Simulation summary

Within PET-OMat-S (machine-learned potential), NbWSi4 [Amm2] (+2.25% biaxial strain in the (010) plane) is found to have an energy relative to the unstrained cell of 12.57 meV/atom and a mean in-plane stress, positive in tension of 6.011 GPa.
HfZrTi₂O₈ [#6] (-0.8% biaxial strain in the (001) plane) was studied in GGA-PBE, where its energy relative to the unstrained cell equals 0.813 meV/atom and its mean in-plane stress, positive in tension equals -0.785 GPa.